| Formula | Symmetry | Functional | Fermi-level density of states [states/eV per atom] |
|---|---|---|---|
| titanium mononitride (TiN) | #194 | PBEsol | 0.593 |